Calculated properties

At the PET-OMAD-S (machine-learned potential) level, orthorhombic intermetallic Cu₅Zn₆ (space group Immm) shows a Hill shear modulus of 36.58 GPa, a Hill Young's modulus E_H of 99.19 GPa, a Poisson's ratio (Voigt–Reuss–Hill average) of 0.356, a polycrystalline longitudinal sound velocity of 4.424 km s⁻¹, a v_t (polycrystal) of 2.092 km s⁻¹ and an elastic Debye temperature θ_D of 299.4 K. According to SevenNet-l3i5 (machine-learned potential), SnPbGe3Si (space group Cm) has a Hill shear modulus of 18.31 GPa, a Hill Young's modulus E_H of 49.59 GPa, a maximum phonon frequency at Γ (simulation cell) of 330.2 cm⁻¹, a ΔE_mix vs. Cm SnGe₄Si and Cm SnPb₄Si of 50.21 meV per atom, a Poisson's ratio (Voigt–Reuss–Hill average) of 0.355 and a polycrystalline longitudinal sound velocity of 3.785 km s⁻¹. At the PET-OMat-S (machine-learned potential) level, tetragonal intermetallic NbRuNiAl (space group I4̄m2) shows a Hill shear modulus of 58.85 GPa, a Hill Young's modulus E_H of 160.5 GPa, an elastic constant C11 of 235.8 GPa, an elastic constant C12 of 163.8 GPa, an elastic constant C13 of 180.6 GPa and an elastic constant C33 of 243.1 GPa. At the vdW-DF2 level, GaAl3AsP2Bi (space group Cm) shows a Hill shear modulus of 35.16 GPa, a Hill Young's modulus E_H of 86.12 GPa, a maximum phonon frequency at Γ (simulation cell) of 360.0 cm⁻¹, a Poisson's ratio (Voigt–Reuss–Hill average) of 0.225, a polycrystalline longitudinal sound velocity of 4.969 km s⁻¹ and a v_t (polycrystal) of 2.960 km s⁻¹. According to PET-OMat-S (machine-learned potential), monoclinic BaCoSeSO₈ (space group Cm) has a Hill shear modulus of 20.18 GPa, a Hill Young's modulus E_H of 52.82 GPa, a maximum phonon frequency at Γ (simulation cell) of 1114 cm⁻¹, a ΔE_mix vs. C2/m BaCoS₂O₈ and C2/m BaCoSe₂O₈ of 4.654 meV per atom, a Poisson's ratio (Voigt–Reuss–Hill average) of 0.309 and a polycrystalline longitudinal sound velocity of 4.305 km s⁻¹. At the PBEsol level, Rb2Na2Pb4SbAs3 (space group Cm) shows a Hill shear modulus of 11.97 GPa, a Hill Young's modulus E_H of 30.56 GPa, a maximum phonon frequency at Γ (simulation cell) of 175.8 cm⁻¹, a ΔE_mix vs. P3m1 RbNaPb₂As₂ and P3m1 RbNaPb₂Sb₂ of 2.861 meV per atom, a Poisson's ratio (Voigt–Reuss–Hill average) of 0.276 and a polycrystalline longitudinal sound velocity of 2.550 km s⁻¹. At the PBEsol level, CsMnBiCl6 (space group P312) shows a Hill shear modulus of 5.25 GPa, a Hill Young's modulus E_H of 14.10 GPa, an elastic constant C11 of 28.18 GPa, an elastic constant C12 of 16.49 GPa, an elastic constant C13 of 10.65 GPa and an elastic constant C33 of 14.75 GPa. At the r2SCAN level, monoclinic yttrium scandium aluminum oxide Y₄ScAlO₉ (space group P2₁/c) shows a Hill shear modulus of 58.88 GPa, a Hill Young's modulus E_H of 153.0 GPa, a maximum phonon frequency at Γ (simulation cell) of 838.0 cm⁻¹, a ΔE_mix vs. P21/c Y₄Al₂O₉ and P21/c Y₄Sc₂O₉ of 19.23 meV per atom, a Poisson's ratio (Voigt–Reuss–Hill average) of 0.299 and a polycrystalline longitudinal sound velocity of 6.777 km s⁻¹.